Calculated properties

PBEsol ΔSCF on r²SCAN geometries gives the vacancy–Ge complex (VN–GeAl) in AlN (charge -2, atom: Al with 3 N at 1.88 to 1.91 Å and 1 Ge at 2.36 Å, 2.4 Å from the defect) (remark: such values missed their lab check, which had only other elements) a core-level Al 2p binding-energy shift (relative to the perfect crystal) of -1.51 eV.

r²SCAN+rVV10 predicts that the reaction O-AlEt2* + OH → O-AlEt(OH)* + Et (ligand's substitution by a radical; following O-H* + AlEt3 → O-AlEt2* + C2H6; the grafted Al is bonded to one O and one OH of the surface) on hydroxylated α-Al2O3(0001), with 15.3 bridging OH per nm² (1.37 nm² cell) (remark: not checked against measurements; an electron probably moves on adsorption; the surface has already gained unpaired spins) has an adsorption energy before reaction (negative if bound) of -2.27 eV.